InGaZnO₄ (amorphous, low density, 5.24 g/cm³), In atom (bonded to 5 O; 3.61 Å from the defect) at an O vacancy holding one H (charge -1; as H on metal; the missing O was bonded to 1 In, 1 Ga and 1 Zn; nearest metals Ga at 1.7 Å, Zn at 1.9 Å, Zn at 2.9 Å, In at 3.2 Å and In at 3.6 Å) by HSE06 on r2SCAN geometries (remark: such values missed their lab check, which had only other elements; a learned potential made the glass; it may ionize in a larger cell; metals trap two of the electrons, and in HSE06 such forms are almost never as stable as charge +1) -> C_Q (e²qQ/h) of ¹¹⁵In 243 MHz
non-crystalline In₂O₃, In atom (bonded to 5 O at 2.09 to 2.17 Å) (the lower in coupling of 2 such), defect-free, quenched sample 3 by r2SCAN with semicore states (remark: such values missed their lab check, which had only other elements; a learned potential made the glass) -> C_Q (e²qQ/h) of ¹¹⁵In 147 MHz